transition-state theory on optB88-vdW//r2SCAN+rVV10 predicts that the reaction Ru(CO)3(tmm·H)* + H2 → RuH(CO)3* + tmm·H2 on methylated amorphous SiO2 (a model of SiOCH), with 2.8 Si-CH3 and 1.4 OH per nm², carrying the product of O-H* + Ru(tmm)(CO)3 → O-Ru(CO)3(tmm·H)* (1.45 nm² cell, gas at 10 Pa) (remark: not checked against measurements; one patch of a glass that a learned potential made; the precursor's own reaction is doubtful; the slab may have a lower form) has an activation energy of the reaction from the adsorbed state, from the local Arrhenius slope at 250 °C of 1.16 eV, a decadic logarithm of the rate coefficient in s⁻¹ for reaction out of the adsorbed state at 250 °C of -0.8, a base-10 logarithm of the reverse rate coefficient in s⁻¹ at 250 °C of -2.5, an Ea,des of the gaseous product at 250 °C (Arrhenius) of 1.41 eV, a lg(k_des/s⁻¹) for gaseous product desorption, T = 250 °C of 4.0 and a log10 of the reactive sticking probability at 250 °C of -13.4.
transition-state theory on optB88-vdW//r2SCAN+rVV10 gives the reaction O-H* + MoO2Cl2 → O-MoO2Cl* + HCl at a full inhibitor layer of phenol (bound by phenol + OH* → C6H5O* + H2O; 3.6 per nm²), less one molecule per cell, on amorphous Al2O3 with 7.2 OH/nm² (1.11 nm² cell, gas at 10 Pa) (remark: not checked against measurements; one patch of a glass that a learned potential made; the slab has a lower form; with estimated vibrations) an activation energy of the reaction from the adsorbed state, from the local Arrhenius slope at 400 °C of 1.05 eV, a decadic logarithm of the rate coefficient in s⁻¹ for reaction out of the adsorbed state at 400 °C of 5.4, a base-10 logarithm of the reverse rate coefficient in s⁻¹ at 400 °C of 9.8, an Ea,des of the gaseous product at 400 °C (Arrhenius) of 0.41 eV, a lg(k_des/s⁻¹) for gaseous product desorption, T = 400 °C of 12.7 and a log10 of the reactive sticking probability at 400 °C of -3.4.